vdW-DF-C09 run on Mg2ScPd3 (P4/mmm) finished: volume per atom = 16.3 Å^3/atom